DFT results

[HISS] scheelite gadolinium orthoniobate, (101) surface plane, 4.7 Å thick film: ionization potential = 6.68 eV
[DFT-r2SCAN] rhombohedral ordered In0.75Ga0.25P (R3m, rhombohedral): lattice constant a = 4.096 Å, lattice constant c = 80.52 Å
[OFR2] TiNb2Ru3 (P4/mmm) (remark: doubtful: it includes the strain energy of another functional's geometry): energy of formation = -0.39 eV per atom
[r2SCAN+SOC] Mg4Bi3 (I-43d), neutral C interstitial, 28-atom cell: density of states within about 0.4 eV of the Fermi level = 0.243 states/eV per atom
[BEEF-vdW] tetragonal HfZrCo2Ni2In2 (P-4m2, tetragonal) (remark: doubtful): volume = 15.7 Å³ per atom
[DFT-PBEsol] CaGeO3 perovskite (Pnma), As substituting for Ge, 1 in 8: substitution energy = 2.39 eV
[BEEF-vdW] Ti5Mo3C2N2 (C2): density of states within about 0.4 eV of the Fermi level = 0.686 states/eV per atom
[LDA+U] cubic SrPbCrReO6 (F-43m, cubic) (remark: doubtful): calculated band gap = 0.00 eV
[DFT (LDA)] rhombohedral MgCdSTe (R3m, rhombohedral), silver substituting for cadmium (next to 1 S and 3 Te), 1 in every 8 substituted (remark: doubtful): net spin moment of the cell = 0.357 μB, largest spin moment on one atom = 0.042 μB
[DFT-PBEsol] trigonal CaIn2Ge2 (P-3m1, trigonal), (11-20) surface plane, 6.6 Å thick film: work function = 4.30 eV
[PET-OMat-S (machine-learned potential)] trigonal In3GaPAs3 (P3m1, trigonal), tellurium substituting for arsenic (next to 3 Ga and 1 In), 1 in every 12 substituted: substitution energy = -0.04 eV
[r2SCAN+D3(BJ)-ATM] monoclinic Hf2Ti2VSe10 (C2/m, monoclinic), nanosheet, 2 ML: work function = 5.81 eV
[DFT-PBEsol] β-molybdenum digermanide (I4/mmm, tetragonal), tin substituting for germanium, 1 in every 18 substituted: density of states within about 0.4 eV of the Fermi level = 0.258 states/eV per atom
[vdW-DF-cx] BaAu2In (R-3m), neutral In interstitial, 32-atom cell, from the pure elements (remark: doubtful: it includes the strain energy of another functional's geometry): defect formation energy = 0.04 eV
[DFT-r2SCAN] monoclinic CaRhGe2 (C2/m, monoclinic), neutral germanium antisite on the rhodium site, 32-atom cell, chemical potentials of the pure elements: defect formation energy = 1.15 eV
[GAM] rhombohedral Ti2PtNiSi2 (R3m, rhombohedral), neutral silicon monovacancy (4-fold site), 24-atom cell, chemical potentials of the pure elements: defect formation energy = 3.32 eV
[DFT-r2SCAN] rhombohedral In4Al3As4Sb3 (R3m, rhombohedral), neutral arsenic monovacancy (site 1 of 4), supercell of 42 atoms: mean outward shift of the defect site's first shell of neighbours = -0.427 Å, largest shift of a host atom = 1.025 Å
[r2SCAN+rVV10] trigonal Ta2NiS4 (P-3m1, trigonal): density of states within about 0.2 eV of the Fermi level = 0.349 states/eV per atom, spin polarisation near the Fermi level = -18.99 %
[DFT-r2SCAN] cubic Nb4GeSe8 (F-43m, cubic), (001) surface plane, 5.2 Å thick film: surface energy = 0.33 J/m²
[DFT-PBEsol] Hf2PdCu2 (P4/mbm): energy of formation = -0.33 eV per atom
[DFT-r2SCAN] tetragonal YScSb (P4/nmm, tetragonal), (100) surface plane, 4.3 Å thick film: calculated band gap = 0.00 eV
[r2SCAN+rVV10] orthorhombic Cd2MnHgTe4 (Pmm2, orthorhombic), bismuth substituting for manganese, 1 in every 4 substituted (remark: doubtful: the moment doesn't fit the electron count, so bands are partly filled on this k-mesh): net spin moment of the cell = 4.838 μB, largest spin moment on one atom = 4.474 μB
[vdW-DF3-opt1] monoclinic TaNbMoP3 (Cm, monoclinic), neutral tantalum antisite on the molybdenum site, supercell of 36 atoms: density of states within about 0.4 eV of the Fermi level = 0.354 states/eV per atom
[r2SCAN+SOC] Sc2Ga5Al (Pbam), neutral Al interstitial, 32-atom cell, from the pure elements (remark: doubtful: it includes the strain energy of another functional's geometry): defect formation energy = 2.18 eV
[DFT-HSE06] tetragonal Nb2Pt9Au (P4/mmm, tetragonal), neutral platinum antisite on the niobium site, supercell of 24 atoms: density of states within about 0.4 eV of the Fermi level = 0.653 states/eV per atom
[DFT-HSE06] Cd3Tl2Sb3 (P-1), Al substituting for Cd (3-fold site), 1 in 12 (remark: doubtful: it includes the strain energy of another functional's geometry): substitution energy = 0.58 eV
[DFT-HSE06] tetragonal Pb3SnSe3Te (P4mm, tetragonal), (110) surface plane, 6.3 Å thick film: ionization potential = 4.13 eV
[DFT-PBEsol] orthorhombic YSc2GaO (Cmcm, orthorhombic): volume = 17.5 Å³ per atom
[PET-OMat-S (machine-learned potential)] hexagonal ThPtIn (P-62m, hexagonal): bulk modulus = 112 GPa
[r2SCAN+rVV10] monoclinic W2MoS4Te2 (Cm, monoclinic), nanosheet, layer number N = 1 (remark: doubtful): electron affinity = 3.27 eV
[DFT-HSE06] cubic PtAu7 (Fm-3m, cubic), neutral gold monovacancy (next to 10 Au and 2 Pt), supercell of 32 atoms: density of states within about 0.4 eV of the Fermi level = 0.225 states/eV per atom
[PET-OMat-S (machine-learned potential)] cubic Mg7Sb (Fm-3m, cubic), manganese substituting for magnesium (next to 12 Mg), 1 in every 28 substituted: substitution energy = 0.49 eV